According to r²SCAN, trigonal LaAu$_{2}$CdGa$_{2}$ [P$\bar{3}$m1, No. 164] ([0001] axis strained uniaxially by +3%) (remark: doubtful) has an energy difference ΔE with respect to the unstrained lattice of 3.594 meV atom⁻¹.
At the PET-OMat-S+D3(BJ) (machine-learned potential) level, monoclinic MgZnHg$_{4}$Te$_{6}$ [Cm, No. 8] shows a heat of formation of -0.2 eV per atom.
According to PET-OMat-S (machine-learned potential), tetragonal MoCo$_{4}$Al$_{5}$ [P4/mmm, No. 123] (biaxially strained by +1.2% in the (001) plane) has a V/N of 12 Å^3/atom.
At the PBEsol+DMFT level, orthorhombic MgLa$_{2}$Co$_{2}$ [Cmmm, No. 65] (uniaxially strained by +2.4% along [001], zero transverse strain) shows a computed band-gap energy of 0.0 eV.
According to LDA, cubic Be$_{4}$RuGe [F$\bar{4}$3m, No. 216] has a heat of formation of -0.2 eV per atom.
At the BEEF-vdW level, Zr$_{2}$PbC MAX phase shows a DOS within ~0.2 eV of E$_{F}$ of 0.447 states/eV per atom.
At the r²SCAN level, monoclinic Ag$_{2}$HgSiSe$_{2}$Te$_{2}$ [Cm, No. 8] (Cm configuration, 58% heteroatomic pairs) shows a V/N of 29 Å^3/atom.
According to PET-OMat-S (machine-learned potential), orthorhombic VRuCoNi [Pmmm, No. 47] has a V/N of 12 Å^3/atom.
At the GGA-PBEsol level, monoclinic Zr$_{2}$S$_{3}$ [C2/m, No. 12] ([100] axis strained uniaxially by -1.5%) shows a DOS within ~0.2 eV of E$_{F}$ of 0.434 states/eV per atom, an energy difference ΔE with respect to the unstrained lattice of 1.689 meV atom⁻¹ and a σ$_{uniaxial}$ (tensile > 0) of -1.874 GPa.
At the vdW-DF3-opt1 level, tetragonal BaPbHfNbO$_{6}$ [P4/nmm, No. 129] shows a computed band-gap energy of 0.0 eV.
According to r²SCAN+D3(BJ), trigonal HfTiVTe$_{6}$ [P3m1, No. 156] (biaxially strained by +1.6% in the (0001) plane) has a net magnetization of 0.1 Bohr magnetons per atom.
At the PET-OMat-S (machine-learned potential) level, Ge4Sn2Te3Se3 [C2/m] shows a heat of formation of -0.2 eV per atom.
According to r²SCAN, IrRh2Pt12 [I4/m] (at 20 GPa) has a V/N of 14 Å^3/atom.
At the GFN1-xTB (tight binding) level, monoclinic In$_{3}$PAs$_{2}$ [Pm, No. 6] (Pm configuration, 44% heteroatomic pairs) shows a Debye temperature from elastic wave velocities of 184.9 K.
According to SG4, rhombohedral Ti$_{2}$InN [R3m, No. 160] has a V/N of 14 Å^3/atom.
According to PET-MAD-S 1.6+D3(BJ) (machine-learned potential), rhombohedral Na$_{2}$PdBr$_{6}$ [R$\bar{3}$, No. 148] has a G$_{VRH}$ of 8.82 GPa, an isotropic Young's modulus in the Voigt–Reuss–Hill (VRH) scheme of 22.93 GPa, an elastic constant C$_{11}$ of 36.42 GPa, an elastic constant C$_{12}$ of 14.58 GPa, an elastic constant C$_{13}$ of 14.23 GPa and an elastic constant C$_{33}$ of 20.42 GPa.